Calculated properties

monoclinic TeSe2 in C2, +0.8% uniaxial strain along [010]; optB86b-vdW (remark: doubtful: it relaxed to a cell whose proportions differ from the given one's by over 8%; without LO-TO splitting); top optical phonon 171 cm-1
trigonal Ti2N in P-3m1, +2.4% shear strain between [11-20] and [1-100]; r2SCAN meta-GGA (remark: without LO-TO splitting); top optical phonon 593 cm-1
tetragonal B2AsSb in P-4m2, +1.5% shear strain between [100] and [001]; r2SCAN meta-GGA (remark: without LO-TO splitting); top optical phonon 681 cm-1
tetragonal Ni2CuSi in I4/mmm; DFT (PBEsol) (remark: without LO-TO splitting); top optical phonon 313 cm-1
Al8P5Sb3 in Pm, +2.25% biaxial strain in the (010) plane, other dimensions held; r2SCAN meta-GGA (remark: without LO-TO splitting); top optical phonon 426 cm-1
rhombohedral MgBi2HfO6 in R3, +4.5% shear strain between [11-20] and [0001]; SevenNet-0 (machine-learned potential) (remark: without LO-TO splitting); top optical phonon 661 cm-1
orthorhombic ordered Cd0.5Hg0.5S0.75Se0.25 in Pmm2; Stillinger-Weber (force field) (remark: without LO-TO splitting); top optical phonon 364 cm-1
monoclinic Sr6AsN in C2/m; r2SCAN meta-GGA (remark: without LO-TO splitting); top optical phonon 268 cm-1
orthorhombic ordered YSb0.2P0.8 in Immm, +6.75% shear strain between [010] and [001]; SevenNet-0 (machine-learned potential) (remark: without LO-TO splitting); top optical phonon 294 cm-1
HgZn3Se2Te2 in P3m1; SevenNet-0+D3(BJ) (machine-learned potential) (remark: without LO-TO splitting); top optical phonon 205 cm-1
BaSnS2 in Pm; r2SCAN meta-GGA (remark: without LO-TO splitting); top optical phonon 297 cm-1
tetragonal LuTi2Ga4 in I4/mmm, +1.2% uniaxial strain along [001]; r2SCAN meta-GGA (remark: without LO-TO splitting); top optical phonon 299 cm-1